DFT-PBEsol gives the V_Ba^{0} defect in rhombohedral BaCoF6 (R-3m, rhombohedral) (32-atom supercell) a DOS near EF (about ±0.4 eV) of 0.522 states/eV per atom, a near-EF spin polarization of -97.76 %, a net spin magnetic moment per cell of 6 μ_B and a maximum atom-resolved spin moment of 1.040 μ_B.
rev-vdW-DF2 gives monoclinic TiSn2S2Te4 (C2/m, monoclinic) an E_form of -0.4 eV atom⁻¹.
DFT (r2SCAN) predicts that a neutral Y vacancy (site 2 of 2) in La12Y3Sc (P4/mmm) (32-atom cell, from the pure elements) has a ΔEf of 1.2 eV.
hybrid DFT (HSE06) predicts that the V_O^{0} defect (site 1 of 4) in monoclinic AsNbO4 (Pc, monoclinic) (vs. pure elements, 24 atoms/cell) has a ΔEf of 4.0 eV.
DFT-PBEsol predicts that the Au_Hf defect in NaCl-type hafnium carbide (1 in every 16 substituted) has a DOS near EF (about ±0.4 eV) of 0.187 states/eV per atom.
DFT (r2SCAN) predicts that Zn substituting for In (next to 12 Cu, 1 In and 3 Mg) in MgCu8In3 (Cm) (1 in 9) has a DOS near EF (about ±0.4 eV) of 0.353 states/eV per atom.
DFT (r2SCAN) gives the (001) surface plane of monoclinic RuZnO4 (P2/c, monoclinic) (7.5 Å thick film) a mean nearest-neighbour distance of 1.823 Å, a film thickness (nucleus to nucleus) of 7.531 Å and a shortest interatomic distance d_min of 1.693 Å.
r2SCAN+D4 predicts that tetragonal InAlS2 (I4/mcm, tetragonal) has an E_form of -1.1 eV atom⁻¹.
rMS-RPBEl predicts that Ti3Nb2Al2C3 (R-3m) has a DOS near EF (about ±0.4 eV) of 0.342 states/eV per atom.
r2SCAN+SOC gives the (10-10) surface plane of hexagonal NbAu2 (P6/mmm, hexagonal) (4.0 Å thick film) (remark: doubtful: it includes the strain energy of another functional's geometry) a surface energy γ of 1.9 J m⁻².
MGGAC gives a neutral Ti vacancy (site 1 of 2) in Ti4GaC2S (P-6m2) (32-atom cell) a DOS near EF (about ±0.4 eV) of 0.358 states/eV per atom.
PET-OMat-S (machine-learned potential) gives W substituting for Nb in TiNbCo4Ag2 (P-4m2) (1 in 4) a substitution energy of 1.0 eV.
DFT-PBEsol predicts that orthorhombic Ti3MoGa2 (Cmmm, orthorhombic) has a calculated energy gap of 0.0 eV.
r2SCAN+rVV10 gives tetragonal IrIn2 (I4/mcm, tetragonal) an E_form of -0.2 eV atom⁻¹.
DFT-PBEsol gives monoclinic PbHgSeS (Pm, monoclinic) an E_mix (ref. PbHgS2 and PbHgSe2, both P3m1) of 4.225 meV/atom.
DFT-PBEsol gives orthorhombic MnV2B4 (Imm2, orthorhombic) a net magnetization of 0.3 Bohr magnetons per atom.